Simulation summary

transition-state theory on r²SCAN+rVV10 run on pristine Cu(111), tricarbonyl(trimethylenemethane)ruthenium adsorbed on a full inhibitor layer of butyltrihydroxysilane (bound by Si(nBu)(OH)3 → SiC4H11O3* + ½ H2; 5.4 per nm²), 10 Pa gas pressure, 1.48 nm² cell (remark: not checked against measurements; the reference layer relaxed to a lower form; with estimated vibrations) finished: log10 of the equilibrium fractional coverage by the intact molecule, ignoring reactions (250 °C) = -10.9